When In₂TeO₆ (Pnnm) is calculated with r2SCAN, the rms displacement u_rms of O along [100] at T = 298 K is 0.089 Å, the u_rms(O) along b at 298 K is 0.075 Å and the u_rms of O along c at 298 K is 0.083 Å.